First-principles data

- SiMe3(OH) adsorbed on bare TiN(100), adsorbed as the whole molecule, 0.86 per square nanometre: rev-vdW-DF2 length of the shortest adsorbate-to-surface O-Ti bond 2.24 Å
- gaseous SiF3(py), name: trifluoro(pyridine)silicon: ωB97M-V//ωB97X-D3(BJ) (remark: not checked against measurements) electron affinity (adiabatic, anion in loosely held pieces) 1.21 eV
- monoclinic HfO2(001) on amorphous SiO2, O atom (bonded to 1 H at 0.96 Å and 3 Hf at 2.18 to 2.28 Å; bonded to the added H; 4.5 Å into the monoclinic HfO2 from the interface) at interstitial H (charge +1; 4.8 Å into the monoclinic HfO2 from the interface) in a stack: HSE06 ΔSCF (remark: atoms' shifts narrowly missed their lab check; one small model of the interface) XPS binding-energy shift of O 1s from the same atom's defect-free value 2.55 eV
- low-density non-crystalline InGaZnO4 (mass density 5.24 g/cm³), O atom (bonded to 2 Ga and 2 Zn; 3.72 Å from the defect) at interstitial H (charge +1; as a hydroxyl; nearest metals Ga at 2.4 Å, Zn at 2.4 Å, In at 3.1 Å, Ga at 3.3 Å and Ga at 3.3 Å): HSE06 on r2SCAN geometries (remark: such values missed their lab check; a learned potential made the glass) C_Q (e²qQ/h) of ¹⁷O 3.85 MHz
- Ru(EtCp)2 adsorbed on Mo(110), with half a layer of O in threefold hollows (2×1), adsorbed as the whole molecule, 0.89 per square nanometre: r2SCAN+rVV10 length of the shortest adsorbate-to-surface C-Mo bond 2.99 Å, largest change in d(C–C) from the free to the adsorbed molecule 0.021 Å, largest Δr(Ru–C) upon adsorption 0.020 Å
- the reaction CNH* → CN* + H* on Ru(10-15): optB88-vdW//rev-vdW-DF2 (remark: not checked against measurements) reaction energy for separately adsorbed reactants and products -0.19 eV
- amorphous indium gallium zinc oxide with an atomic ratio of In:Ga:Zn = 2:2:1, O atom (bonded to 3 In and 1 Ga; 2.99 Å from the defect) at interstitial H (charge +1; as a hydroxyl; nearest metals Ga at 2.3 Å, Ga at 2.5 Å, Ga at 2.5 Å, In at 2.6 Å and Zn at 3.0 Å): r2SCAN (remark: such values missed their lab check; a learned potential made the glass) C_Q (e²qQ/h) of ¹⁷O -3.59 MHz, asymmetry parameter η of the electric field gradient tensor 0.66
- polar orthorhombic (Pca21) ZrO2 with Si on 6.25% of the cation sites, (001) film at -1% biaxial strain, one quasi-random Zr30Si2O64 cell, uniform polarization reversal through the tetragonal structure: PBEsol (remark: not checked against measurements) ΔEsw (switching barrier) 31.1 meV per formula unit, total energy change on polarization reversal with the dopant configuration frozen 17.4 meV per formula unit, Ps = ΔP/2 along the c axis 48.0 μC cm⁻²
- Mo + Ba system (two neutral atoms in free space), spin-polarized (unrestricted), lowest state found: scalar-relativistic ωB97M-V (remark: unlike r2SCAN's) net number of unpaired spins at a separation of 0.5 Å 0.00, net number of unpaired spins at a separation of 1.2 Å 0.00, net number of unpaired spins at a separation of 1.5 Å 2, net number of unpaired spins at a separation of 1.6 Å 2, net number of unpaired spins at a separation of 1.8 Å 2, net number of unpaired spins at a separation of 2 Å 2
- gaseous TiH⁺, triplet, cation of: titanium monohydride: ωB97X-D3(BJ) zero-point energy EZP 0.108 eV, harmonic wavenumber (ωe) 1748 cm-1
- hydrolytic scission of the Si–Si bond of the silicon model cluster Si(SiH3)F2-SiH3 in water with F⁻ assistance, 3 extra explicit H2O, [etchant] = 1 M, associative pathway: r2SCAN-D4/SMD//B3LYP-D4 (remark: this method missed its lab check) G_rel of the reactant complex (RC) at 25 °C, with the infinitely separated reactants set to zero 23.0 kJ mol⁻¹, first transition-state Gibbs energy referenced to infinitely separated reactants (silicon–oxygen bond formation and 2 hydrogen transfers, 25 °C) 31.0 kJ mol⁻¹, G(first intermediate, adduct) − G(separated reactants) at 25 °C 3.4 kJ mol⁻¹, ΔG_TS2 (Si-Si breaking, T = 25 °C, relative to the free reactants) 48.8 kJ mol⁻¹, Gibbs free energy of the second intermediate (bond cleaved, new group on the central atom) relative to the separated reactants at 25 °C 34.8 kJ mol⁻¹, Gibbs free energy of the product complex relative to the separated reactants at 25 °C -102.7 kJ mol⁻¹
- α-cristobalite SiO2(101) with a single-silanol density of 4.9 nm⁻², loss peak (mostly the O-H stretch of weakly hydrogen-bonded OH bonded to Si) in the infrared difference spectrum (after less before, reacting groups only, field normal to the surface, 20 cm-1 line width) of the step O-H* + Si(nPr)Cl3 → O-SiCl3* + C3H8, 1.6 nm² per periodic cell: r2SCAN+rVV10 (remark: not checked against measurements; the product may have lower forms) per-cell reduction in infrared intensity IIR, from peak height as a single-line equivalent 18 km/mol
- LaNiSi2 (No. 63), r²SCAN meta-GGA geometry, axes labelled b, a, c from longest to shortest: PBEsol + Boltzmann transport with a constant relaxation time (remark: the same calculation in r2SCAN missed its lab check on Hall coefficients for a constant mean free path; so anisotropic that a polycrystal's value can lie far from the mean) ordinary RH at 295 K (H ∥ a, low-field limit, negative if electron-like) 2.98 ×10⁻¹⁰ m³/C, normal Hall coefficient at 295 K (low field along b, negative for n-type conduction) 0.056 ×10⁻¹⁰ m³/C, ordinary weak-field Hall coefficient at 295 K with the field along the c axis (negative for electron-like carriers) 3.31 ×10⁻¹⁰ m³/C, direction-averaged ordinary low-field Hall coefficient RH at 295 K (negative for electrons) 2.12 ×10⁻¹⁰ m³/C
- fcc Ni, substitutional Li impurity (Li_{Ni}): RPBE (remark: this method missed its lab check) ΔEf at a hydrostatic volume change ΔV/V0 = -1.5% -1 meV, ΔEf at a hydrostatic volume change ΔV/V0 = +1.5% -4 meV, ΔEf at -2% biaxial strain in the (111) plane -9 meV, ΔEf at +2% biaxial strain in the (111) plane -14 meV, ΔEf at -1% strain under uniaxial stress along [100] -1 meV, ΔEf at +1% strain under uniaxial stress along [100] -1 meV
- ScAl7N8 (Cm), Cr on Sc's site, an ordered alloy: r2SCAN with HSE06 band edges (remark: less sure for a partly filled d or f shell; a charge may not be stable; the host's gap may be too narrow; this method missed its lab check) ε(-/2-) − Ev 5.16 eV, Ec − ε(-/2-) 0.19 eV
- H + Ne system (two neutral atoms in free space), lowest electronic state identified: scalar-relativistic r2SCAN HOMO energy at 1.2 Å -5.01 eV, HOMO energy at 1.3 Å -5.57 eV, HOMO energy at 1.4 Å -6.07 eV, HOMO energy at 1.5 Å -6.50 eV, HOMO energy at 1.6 Å -6.85 eV, HOMO energy at 1.8 Å -7.36 eV
- (001)-(2×1) surface of Ge, clean away from the reaction site, reaction SiCl2* → SiCl* + Cl* (decomposition of an adsorbed fragment; the group's Cl moves to a surface Ge atom that is bonded to its site) bridging neighbouring atoms of two dimers in one row (Ge and Ge), in-plane supercell area 2.56 nm²: r2SCAN+rVV10 (remark: this method missed its lab check on barriers) activation barrier 0.67 eV, reverse activation barrier Ea(rev) 0.65 eV
- c-BN, F substitutional on N (F_{N}), defect charge +1, spin magnetic moment 1 μB: r2SCAN (remark: rough, as an atom is too loosely held to be harmonic) minimum principal value of the onsite force-constant tensor Φii of the fluorine atom 5.2 eV/Å², intermediate principal value of the onsite force-constant tensor Φii of the fluorine atom 5.2 eV/Å², F self-force constant along the stiffest principal axis 7.8 eV/Å²
- polar Pca2₁ phase of ZrO2 with 6.25 cat.% Ge, zero stress, one Zr30Ge2O64 special quasirandom structure (SQS): r2SCAN+rVV10 CN_eff(Ge) 5.4, average first-shell bond length of Ge 1.911 Å, CN_eff(Zr) 6.5, average first-shell bond length of Zr 2.135 Å, CN_eff(O) 3.2, average first-shell bond length of O 2.115 Å
- AlN(0001), with three F for every four top Al atoms, band of the Al-F stretch of F bonded to Al (3 modes per cell), 1.0 nm² per periodic cell: PBEsol (remark: the slab has an unscreened polarization field) bond length averaged over the stretching bonds 1.682 Å
- amorphous Al2O3 bearing 7.2 OH groups per square nanometer, surface O atom (bonded to H and Al, and to Mo of the adsorbate; 0.5 Å below the adsorbate-free surface's top heavy atom) beside reacted Mo(NMe2)4 (turned into C8H25MoN4 (with H from the slab, on O)), surface concentration Γ = 0.90 nm⁻²: r2SCAN ΔSCF on r2SCAN+rVV10 geometries (remark: its lab check passed, but had no case like this; one small patch, and a learned potential made the glass; the surface is metastable, as it has a lower form; other products may be lower) O 1s XPS binding energy referred to the vacuum level of the surface before adsorption and calibrated to a single measured peak 536.82 eV, O 1s CLS relative to the substrate component 0.79 eV, initial-state part of BE(O 1s) − BE(substrate O 1s) 0.65 eV, final-state contribution to the O 1s core-level shift relative to the substrate peak 0.14 eV
- amorphous In-Ga-Zn oxide (In:Ga:Zn = 1:2:1), O atom (bonded to 3 Ga; 2.90 Å from the defect) at an O vacancy (charge +2; the missing O was bonded to 3 Ga; nearest metals Ga at 2.5 Å, Ga at 2.6 Å, Ga at 2.8 Å, Zn at 3.5 Å and Ga at 3.6 Å): r2SCAN (remark: such values missed their lab check; a learned potential made the glass; includes a lasting rearrangement of the glass) C_Q (e²qQ/h) of ¹⁷O 5.28 MHz, asymmetry parameter η of the electric field gradient tensor 0.53
- gaseous IrS2, name: iridium disulfide: PBE0-D3(BJ)//ωB97X-D3(BJ) (remark: not checked against measurements; lacks the spin-orbit correction) vertical electron affinity 2.69 eV
- H2* + F* -> HF* + H* step on the Ir(211) slab: r2SCAN+rVV10//rev-vdW-DF2 (remark: not checked against measurements) reaction energy for separately adsorbed reactants and products -0.71 eV